{"compound": "Y3Sc2In2N7", "space_group": "R-3m", "method": "r2SCAN meta-GGA", "remark": "without LO-TO splitting", "top zone-centre optical mode [1/cm]": 611}